Simulation summary

crystal  space group  functional  density [g cm⁻³]  energy relative to the most stable decomposition products [meV atom⁻¹]  atomisation energy per atom [eV per atom]  N(EF) [per eV per atom]  experiment
NiAs-type MnSb  P63/mmc, hexagonal  r²SCAN  6.79  -22  3.12  0.41  density = 6.9 g/cm³